r²SCAN predicts that Zr3NbAl8 (space group R3m) has a volume-normalized absorption cross section of a small nanosphere in water (400–700 nm) of 11 μm²/μm³ and a volume-normalized absorption cross section of a small nanosphere in water (700–1350 nm) of 4.4 μm²/μm³.